1. β-molybdenum disilicide (space group P6_222), Ar_i defect: hybrid DFT (HSE06) (remark: the guest may have taken a host atom's site; this charge state isn't settled) nearest-neighbor Ar-Si distance (charge state -4) 2.35 Å